Computed values

Q: What does r²SCAN give for trigonal EuGaSnH (space group P3m1)?
A: The net magnetic moment μ is 1.75 μB/atom.

Task: estimate the r²SCAN result for orthorhombic AgPd₂(PO₄)₂ (space group Fddd).
Answer: net magnetic moment μ 0.08 μB/atom

Task: estimate the r²SCAN result for rhombohedral Cr₇Mn (space group R3̄m).
Answer: net magnetic moment μ 0.00 μB/atom

Task: estimate the r²SCAN+U+rVV10 result for monoclinic Na₂Ag₂MnCl₆ (space group C2/m).
Answer: net magnetic moment μ 0.00 μB/atom

Q: What does r²SCAN give for Mg2TiPd3 (space group P4/mmm)?
A: The net magnetic moment μ is 0.00 μB/atom.

Task: estimate the r²SCAN+rVV10 result for triclinic PuHCl₄ (space group P1̄).
Answer: net magnetic moment μ 0.83 μB/atom

Q: What does r²SCAN give for monoclinic AgCrHfS₄ (space group Cm)?
A: The net magnetic moment μ is 0.00 μB/atom.

Q: What does r²SCAN give for tetragonal V₅MnSi₂ (space group P4̄m2)?
A: The net magnetic moment μ is 0.00 μB/atom.